We ran DFT-r2SCAN on rhenium diffusion via vacancies in NbB2 [P6/mmm, no. 191] (occupying the Nb lattice site, associated with a missing Nb atom) (remark: not checked against measurements; the ideal crystal is unstable in this method; activation energies built on it missed their lab check) and found that its migration energy in the (001) plane is 5.03 eV, its upper bound on the barrier to 3D long-range migration, E_m is 7.81 eV and its highest saddle-point energy for solute jumps, relative to the most stable solute–vacancy pair is 4.10 eV.
We ran RPBE on r²SCAN geometries on tungsten diffusion via vacancies in IrSi [Pnma, no. 62] (replacing iridium, paired with an iridium vacancy, b the shortest and c the longest axis) (remark: not checked against measurements; a lower path may be missing; activation energies built on it missed their lab check) and found that its energy barrier for migration parallel to [010] is 2.99 eV, its upper-bound migration barrier for diffusion in the (100) plane is 2.99 eV, its upper bound on the barrier to 3D long-range migration, E_m is 3.20 eV and its highest saddle-point energy for solute jumps, relative to the most stable solute–vacancy pair is 2.99 eV.
We ran RPBE on r²SCAN geometries on interstitial silver (Ag_i) diffusion in HfB2 [P6/mmm, no. 191] (remark: not checked against measurements; a lower path may be missing) and found that its migration energy in the (001) plane is 3.99 eV, its upper bound on the barrier to 3D long-range migration, E_m is 4.19 eV and its E_m for the direct interstitial mechanism, solute never residing on a host site is 0.18 eV.
When interstitial silicon (Si_i) diffusion in TaN [P-62m, no. 189] is calculated with RPBE on r²SCAN geometries (remark: not checked against measurements; a lower path may be missing), the energy barrier for migration parallel to [001] is 3.27 eV, the upper bound on the barrier to 3D long-range migration, E_m is 3.46 eV and the E_m for the direct interstitial mechanism, solute never residing on a host site is 1.00 eV.
We ran RPBE on diffusion of the pair of substitutional Mo and a vacancy on Al sites along the coincidence interface of Al3Sc(111) with O-terminated α-quartz SiO2(0001) (commensurate 3:4 interface supercell, rotated 30°, SiO2 strained 1.7%/1.7%) (remark: the same calculation in r2SCAN missed its lab check; an idealized interface; a lower structure may exist) and found that its barrier height for diffusive migration along [10-1] is 3.19 eV, its barrier height for diffusive migration along [-12-1] is 3.19 eV, its minimum migration barrier over directions, relative to the bulk value is 1.28 eV and its migration barrier in the easiest direction minus the bulk's, plus the segregation energy is -0.78 eV.
When scandium diffusion via vacancies in ZrC [Fm-3m, no. 225] (occupying the Zr lattice site, associated with a missing Zr atom) is calculated with DFT-r2SCAN (remark: not checked against measurements; a lower path may be missing; activation energies built on it missed their lab check), the E_m (3D) is 5.30 eV and the highest saddle-point energy for solute jumps, relative to the most stable solute–vacancy pair is 4.11 eV.
When interstitial tantalum (Ta_i) diffusion in WC [P-6m2, no. 187] is calculated with RPBE on r²SCAN geometries (remark: not checked against measurements; a lower path may be missing), the E_m (3D) is 3.67 eV, the solution energy at the highest saddle point, relative to bulk Ta is 14.61 eV and the E_m for the direct interstitial mechanism, solute never residing on a host site is 2.92 eV.
When nickel diffusion via vacancies in RuTi [Pm-3m, no. 221] (occupying the Ru lattice site, associated with a missing Ru atom) is calculated with DFT-r2SCAN (remark: not checked against measurements; an upper bound; activation energies built on it missed their lab check), the E_m (3D) is 4.11 eV and the highest saddle-point energy for solute jumps, relative to the most stable solute–vacancy pair is 3.54 eV.
We ran DFT-PBEsol on zinc-vacancy-assisted migration of zinc-site silicon in cubic ZnS (path: the lowest for long-range travel, charge 0) (remark: not checked against measurements) and found that its E_mig is 1.98 eV, its ΔV_m (> 0 if the migration barrier rises under compression) is -4.2 Å^3, its rate of change of the diffusion barrier with equibiaxial tensile strain in the (001) plane, lowest value over orientations is -97 meV/%, its strain derivative of the migration barrier for biaxial strain in the (001) plane (tensile positive), maximum over orientations is 116 meV/%, its smallest signed change in migration barrier per unit tensile strain over all orientations, uniaxial stress along [110] is -59 meV/% and its largest (most positive) strain coefficient of the migration energy among orientations, under uniaxial tension along [110] is 64 meV/%.
When zirconium-vacancy-assisted migration of zirconium-site germanium in rock-salt ZrN [Fm-3m, no. 225] (path: the lowest for long-range travel) is calculated with RPBE (remark: not checked against measurements), the E_mig is 2.90 eV.
When interstitial iron (Fe_i) diffusion in Ni2Si [Pnma, no. 62] (c > a > b) is calculated with DFT-r2SCAN (remark: not checked against measurements), the energy barrier for migration parallel to [010] is 0.68 eV, the migration energy in the (001) plane is 0.69 eV, the E_m (3D) is 0.73 eV, the solution energy at the highest saddle point, relative to bulk Fe is 4.42 eV, the ΔE (true interstitial − most stable form, on a host atom's site) is 0.29 eV and the E_m for the direct interstitial mechanism, solute never residing on a host site is 1.09 eV.
When indium diffusion via vacancies in NbSi2 [P6_222, no. 180] (occupying the Si lattice site, associated with a missing Si atom) is calculated with optB86b-vdW on r²SCAN geometries (remark: not checked against measurements; activation energies built on it missed their lab check), the energy barrier for migration parallel to [001] is 0.90 eV, the upper bound on the barrier to 3D long-range migration, E_m is 0.98 eV and the highest saddle-point energy for solute jumps, relative to the most stable solute–vacancy pair is 0.51 eV.
We ran RPBE on diffusion of the pair of substitutional B and a vacancy on Si sites along the (110) twin boundary in MnP-type NiSi (remark: not checked against measurements; a path might leave an antisite behind) and found that its barrier height for diffusive migration along [001] is 1.16 eV, its barrier height for diffusive migration along [1-10] is 1.16 eV, its minimum migration barrier over directions, relative to the bulk value is 0.38 eV and its migration barrier in the easiest direction minus the bulk's, plus the segregation energy is -0.49 eV.
When iridium diffusion via vacancies in Ti2CN [I4_1/amd, no. 141] (ordered-alloy cell, substitutional defect at Ti as a complex with a Ti monovacancy) is calculated with RPBE on r²SCAN geometries (remark: not checked against measurements; activation energies built on it missed their lab check), the E_m (3D) is 3.77 eV and the highest saddle-point energy for solute jumps, relative to the most stable solute–vacancy pair is 2.74 eV.
We ran RPBE on r²SCAN geometries on Y migration by the vacancy mechanism in Ta2C [P-3m1] (on Ta's site, paired with a vacancy of Ta) (remark: not checked against measurements; activation energies built on it missed their lab check) and found that its migration energy in the (001) plane is 4.06 eV, its upper bound on the barrier to 3D long-range migration, E_m is 6.27 eV and its highest saddle-point energy for solute jumps, relative to the most stable solute–vacancy pair is 3.03 eV.
When tantalum diffusion via vacancies in TiSi2 [Cmcm, no. 63] (Ti-site substitution plus Ti vacancy, a < c < b cell convention) is calculated with DFT-r2SCAN (remark: not checked against measurements; an upper bound; activation energies built on it missed their lab check), the energy barrier for migration parallel to [100] is 5.53 eV, the upper-bound migration barrier for diffusion in the (010) plane is 6.03 eV, the upper bound on the barrier to 3D long-range migration, E_m is 7.39 eV and the highest saddle-point energy for solute jumps, relative to the most stable solute–vacancy pair is 4.74 eV.